Calculated properties

| Compound | Symmetry | Functional | Magnetic moment per atom [Bohr magnetons per atom] |
|---|---|---|---|
| TlCuCd2Sb2Se2S4 | I-4 | DFT (r2SCAN) | 0.00 |
| cubic NaCs2SbF6 | Fm-3m | DFT (r2SCAN) | 0.00 |
| trigonal TiSc4B4N3 | P-3m1 | DFT (r2SCAN) | 0.00 |
| trigonal MgSi7C7 | P3m1 | DFT (PBEsol) | 0.00 |